Simulation summary

Formula	Space group	Functional	Result
Sc$_2$Zr$_4$Ti	R3m, rhombohedral	DFT-r2SCAN	Bader volume averaged over Sc sites 15.6 Å3; Bader volume averaged over Zr sites 27.6 Å3; Bader volume averaged over Ti sites 18.1 Å3
YAgAu$_2$	Pmmn, orthorhombic	DFT-r2SCAN	Bader volume averaged over Y sites 14.2 Å3; Bader volume averaged over Ag sites 18.7 Å3; Bader volume averaged over Au sites 23.6 Å3